First-principles data

Compound & Space group & Method & Remark & CBM effective mass [m_e] \\
\hline
Lu$_2$Sc$_2$S$_3$O$_4$ & No. 38 & optB86b-vdW & - & 0.37 \\
K$_2$AuAgS$_2$ & No. 12 & DFT (PBEsol) & - & 0.36 \\
BaCdOPo & No. 186 & AM05 & - & 0.10 \\
CsInCdBr$_6$ & No. 149 & r2SCAN meta-GGA & - & 0.67 \\
RbY$_2$TlTe$_4$ & No. 187 & HSE06 hybrid DFT & - & 0.53 \\
ZnHgSi2O6 & R3 & DFT (PBEsol) & - & 0.31 \\
In2Ga3Sb2As3 & Imm2 & HSE06 hybrid DFT & doubtful: the gap is so narrow that the bands may be inverted & 0.03 \\
Ag$_3$ScIn$_2$Te$_6$ & No. 5 & DFT-LDA & - & 0.18 \\
MgCd$_3$S$_2$TeSe & No. 8 & r2SCAN+D4 & - & 0.16 \\
Cs2TeCl4Br2 & I4/mmm & DFT (PBEsol) & - & 0.52 \\
Na$_3$LiH$_4$Se$_4$ & No. 1 & PBEsol+D3 & - & 0.33 \\
Rb$_3$ClBr$_2$ & No. 164 & WC & - & 0.39 \\